First-principles data

1. titanium monosilicide (TiSi) (Cmmm, no. 65), (001) plane strained biaxially by +1.5%: LDA volume 14.0 Å³ per atom
2. AsTe (Fm-3m), +2.4% uniaxial strain along [111]: CHGNet 0.3.0 (machine-learned potential) volume 26.1 Å³ per atom
3. Cu2AuIn2 (P3m1, no. 156), (10-10) plane strained biaxially by +1%: PET-OMAD-S (machine-learned potential) volume 17.7 Å³ per atom
4. CaFe2S4 (I4_1/amd, no. 141), pressure: 9 GPa: GGA-PBEsol (remark: doubtful: the average over energy may be far from the value at the Fermi level itself, and can even change the other way) average DOS within approximately ±0.4 eV of the Fermi level 0.584 states/eV per atom
5. ordered Ge0.5Si0.5S2 (I-4, no. 82): GGA-PBEsol unit cell dimension a 5.543 Å, c-axis lattice parameter 8.795 Å, theoretical density 2.814 g cm⁻³, average nearest-neighbour interatomic distance 2.151 Å
6. WVS2Se2 (P-6m2, no. 187): PBE+D3(BJ) unit cell dimension a 3.207 Å, c-axis lattice parameter 12.30 Å, theoretical density 6.923 g cm⁻³, average nearest-neighbour interatomic distance 2.440 Å
7. KLaSn2O6 (P4/mmm): GGA-PBEsol (remark: doubtful) lowest ω_opt(Γ) (< 0 if imaginary) 33.73 cm⁻¹
8. Sn4Ge3Si5 (Cm), at 8 GPa: GGA-PBEsol unit cell dimension a 9.729 Å, unit-cell parameter b 4.041 Å, c-axis lattice parameter 15.38 Å, theoretical density 4.823 g cm⁻³, average nearest-neighbour interatomic distance 2.388 Å, d_min(Si–first shell) 2.327 Å